DFT results

4H-carborundum (P6₃mc), Wᵢ center, N↑ − N↓ equivalent to 0 μB at q = +2 and 1 μB at q = +1 | HISS (remark: such barriers missed their lab check, and real ones can be far lower) | activation barrier for capture of an electron at charge +2, Marcus model: 1.66 eV | classical thermal barrier for hole capture from the 1D configuration-coordinate model, starting charge state +1: 1.70 eV | Marcus-theory energy barrier to hole capture, initial charge +1: 0.57 eV
c-elemental silicon, Fe_Si center, N↑ − N↓ equivalent to 4 μB at q = 0 and 5 μB at q = -1 | HISS (remark: the spin is unsure; such barriers missed their lab check, and real ones can be far lower) | activation barrier for capture of an electron at charge 0, Marcus model: 2.18 eV | Marcus-theory energy barrier to hole capture, initial charge -1: 0.53 eV